First-principles data

compound & space group & functional & r2SCAN adsorption energy difference (COOH minus HCOO) [eV] \\
\hline
Rb$_2$Au$_{12}$Sn$_7$ & #147 & DFT (r2SCAN) & 0.809 \\